Simulation summary

[PBE+U] Ba4VO6 (R-3c): net magnetization = 0.1 μ_B/atom